Compound, Space group, Functional, low-frequency dielectric constant
CdSnSeO6, P312, LDA, 12
Cs2AgBiCl6 double perovskite, Fm-3m, r2SCAN+D3(BJ)-ATM, 11